{"formula": "cubic yttrium sesquioxide", "case": "complex formed by a F dopant on an O site and a Hf dopant on an Y site, charge -1, spin 1/2, on the Y site with 6 O at a mean 2.28 Å, about C1 symmetry, nucleus: Y with 6 O at 2.24 to 2.39 Å, 3.77 Å from the atom with the most spin", "xc": "DFT-HSE06", "remark": "hardly checked against measurements for such a metal; the orbital term is left out, and may be large; the isotropic part lacks core polarization", "isotropic ⁸⁹Y hyperfine coupling a [MHz]": -26.8, "axial ⁸⁹Y hyperfine coupling b (A∥ = a + 2b) [MHz]": -3.03}